According to hybrid DFT (HSE06), Al2S2Se in Imm2 (lattice fixed to that of Ga2S2Se) has a calculated smallest direct gap of 2.172 eV.